NbRu4Al3 (space group Cmmm, #65) was studied in GGA-PBEsol, where its density of states within about 0.2 eV of the Fermi level equals 0.474 states/eV per atom, its shear modulus (Hill average) equals 116.7 GPa, its Young's modulus (Hill average) equals 299.9 GPa, its Poisson's ratio (Hill average) equals 0.285, its longitudinal speed of sound in a polycrystal equals 6.669 km/s and its transverse speed of sound in a polycrystal equals 3.659 km/s. Within TM, Y4CoCuS2 (space group Amm2, #38) is found to have a density of states within about 0.2 eV of the Fermi level of 0.656 states/eV per atom. Within WC, Ni3Cu2Ga (space group Cmmm, #65) is found to have a density of states within about 0.2 eV of the Fermi level of 0.561 states/eV per atom. V5Ta (space group P-62m, #189) was studied in r2SCAN+rVV10, where its density of states within about 0.2 eV of the Fermi level equals 1.529 states/eV per atom. Within GGA-PBEsol, TiCoNiZn (space group F-43m, #216) is found to have a density of states within about 0.2 eV of the Fermi level of 0.872 states/eV per atom and a mean Fermi velocity of 2.752 10⁵ m/s. Within GGA-PBEsol, RuCo3Ag (space group R3m, #160) is found to have a density of states within about 0.2 eV of the Fermi level of 1.177 states/eV per atom, a spin polarisation near the Fermi level of -34.32 % and a largest spin moment on one atom of 1.688 μB. BaPdF5 (space group Immm, #71) was studied in BEEF-vdW, where its density of states within about 0.2 eV of the Fermi level equals 0.091 states/eV per atom. Within r2SCAN+D3(BJ)-ATM+SOC, TaSbRh6 (space group P4/mmm, #123) (-3.6% [110] uniaxial strain, lateral dimensions fixed) is found to have a density of states within about 0.2 eV of the Fermi level of 0.554 states/eV per atom. Within WC, Nb5Se4 (space group I4/m, #87) is found to have a density of states within about 0.2 eV of the Fermi level of 0.557 states/eV per atom. Nb6MoRu (space group I4/mmm) (+2.4% shear strain between [110] and [001]) was studied in GGA-PBEsol, where its density of states within about 0.2 eV of the Fermi level equals 0.632 states/eV per atom, its energy relative to the unstrained cell equals 2.282 meV/atom and its shear stress equals 1.890 GPa. CaCuO2 (space group Cmmm, #65) was studied in N12, where its density of states within about 0.2 eV of the Fermi level equals 0.276 states/eV per atom. Cd2YPt (space group Cmcm) was studied in GAM, where its density of states within about 0.2 eV of the Fermi level equals 0.468 states/eV per atom. Within MGGAC, FeCo3Al2 (space group P4/mmm, #123) (+1% [001] uniaxial strain, lateral dimensions fixed) is found to have a density of states within about 0.2 eV of the Fermi level of 0.222 states/eV per atom, a spin polarisation near the Fermi level of 31.39 % and a largest spin moment on one atom of 3.038 μB. Within GGA-PBEsol, CaCuAs (space group P6_3/mmc, #194) is found to have a density of states within about 0.2 eV of the Fermi level of 0.140 states/eV per atom. Rh2Mg2Sn (space group P-3m1) was studied in vdW-DF3-opt1, where its density of states within about 0.2 eV of the Fermi level equals 0.453 states/eV per atom. Al2NO (space group R-3m, #166) was studied in GGA-PBEsol, where its density of states within about 0.2 eV of the Fermi level equals 0.277 states/eV per atom and its mean Fermi velocity equals 6.069 10⁵ m/s. Mo2GeSe6 (space group C2/m, #12) was studied in rev-vdW-DF2, where its density of states within about 0.2 eV of the Fermi level equals 0.304 states/eV per atom. Within HISS, TaCo4Si5 (space group P4/mmm, #123) is found to have a density of states within about 0.2 eV of the Fermi level of 0.264 states/eV per atom. Cu3Si (space group Fm-3m, #225) was studied in GGA-PBEsol, where its density of states within about 0.2 eV of the Fermi level equals 0.224 states/eV per atom, its mean Fermi velocity equals 10.89 10⁵ m/s, its elastic constant C11 equals 158.2 GPa, its elastic constant C12 equals 167.3 GPa and its elastic constant C44 equals 97.98 GPa. Within GGA-PBEsol, SbFeO3 (space group R3c, #161) (remark: not the ground state) is found to have a density of states within about 0.2 eV of the Fermi level of 0.567 states/eV per atom, a spin polarisation near the Fermi level of -46.21 % and a largest spin moment on one atom of 3.834 μB. Within GGA-PBEsol, V5MnFe4 (space group P4/mmm) is found to have a density of states within about 0.2 eV of the Fermi level of 1.204 states/eV per atom, a spin polarisation near the Fermi level of 55.72 %, a largest spin moment on one atom of 0.940 μB, a magnetocrystalline anisotropy (positive for an easy axis) of 0.000 meV/atom, a magnetocrystalline anisotropy per volume (positive for an easy axis) of 0.003 MJ/m³ and an orbital moment of the most magnetic element of 0.013 μB. Within r²SCAN, MoV2N (space group P4/nmm) is found to have a density of states within about 0.2 eV of the Fermi level of 0.612 states/eV per atom, a shear modulus (Hill average) of 110.4 GPa, a Young's modulus (Hill average) of 290.6 GPa, an elastic constant C11 of 457.8 GPa, an elastic constant C12 of 186.2 GPa and an elastic constant C13 of 170.6 GPa. B1 TaC was studied in BLYP, where its density of states within about 0.2 eV of the Fermi level equals 0.334 states/eV per atom and its mean Fermi velocity equals 9.118 10⁵ m/s. Within TM, SrAuAs (space group P-6m2, #187) (biaxially strained by -1.2% in the (0001) plane) is found to have a density of states within about 0.2 eV of the Fermi level of 0.274 states/eV per atom, a mean Fermi velocity of 4.034 10⁵ m/s, an energy relative to the unstrained cell of 4.556 meV/atom and a mean in-plane stress, positive in tension of -2.455 GPa. Pt2Al3 (space group P-3m1, #164) (+2% [11-20] uniaxial strain, lateral dimensions fixed) was studied in EV93, where its density of states within about 0.2 eV of the Fermi level equals 0.179 states/eV per atom. Within r²SCAN, Pt5Pd2Zn (space group I4/mmm) (+1.2% biaxial strain in the (100) plane) is found to have a density of states within about 0.2 eV of the Fermi level of 0.945 states/eV per atom, an energy relative to the unstrained cell of 2.682 meV/atom and a mean in-plane stress, positive in tension of 2.372 GPa. NiIr2Si2 (space group P-3m1) was studied in r²SCAN, where its density of states within about 0.2 eV of the Fermi level equals 0.528 states/eV per atom. GaSnBi2 (space group Fm-3m) was studied in rMS-RPBEl, where its density of states within about 0.2 eV of the Fermi level equals 0.609 states/eV per atom. Zr4NiPdGe2Si2 (space group Cm) was studied in HSE, where its density of states within about 0.2 eV of the Fermi level equals 0.366 states/eV per atom. Within LDA, YTiBr6 (space group Fm-3m, #225) is found to have a density of states within about 0.2 eV of the Fermi level of 0.694 states/eV per atom, a spin polarisation near the Fermi level of 99.77 % and a largest spin moment on one atom of 0.809 μB. HfPd2Se6 (space group C2/m, #12) ((010)-plane biaxial strain: +2%, cell clamped out of plane) was studied in rVV10, where its density of states within about 0.2 eV of the Fermi level equals 0.166 states/eV per atom, its energy relative to the unstrained cell equals 4.255 meV/atom and its mean in-plane stress, positive in tension equals 1.386 GPa. Within HSE06+D3(BJ), AgF2 (space group Cmce, #64) (biaxially strained by +1% in the (010) plane) is found to have a density of states within about 0.2 eV of the Fermi level of 0.379 states/eV per atom, an energy relative to the unstrained cell of 1.084 meV/atom and a mean in-plane stress, positive in tension of 1.261 GPa.